At the Boltzmann equation in r2SCAN level, monoclinic Ga1 Se5 Y5 in C2/m (temperature: 300) shows a mean width of the phonons, as a share of their frequency, at 300 K by the Boltzmann equation in r2SCAN of 0.67 % and a share of the lattice thermal conductivity that is tunnelling between modes at 300 K by the Boltzmann equation in r2SCAN of 2.45 %.
At the Boltzmann equation in r2SCAN level, hexagonal Cu1 P1 Sr1 in P63/mmc (temperature: 300) shows a mean width of the phonons, as a share of their frequency, at 300 K by the Boltzmann equation in r2SCAN of 1.70 % and a share of the lattice thermal conductivity that is tunnelling between modes at 300 K by the Boltzmann equation in r2SCAN of 1.35 %.
At the Boltzmann equation in r2SCAN level, AgIn3As2Se2 in P-4m2 (temperature: 300) shows a mean width of the phonons, as a share of their frequency, at 300 K by the Boltzmann equation in r2SCAN of 3.18 % and a share of the lattice thermal conductivity that is tunnelling between modes at 300 K by the Boltzmann equation in r2SCAN of 3.95 %.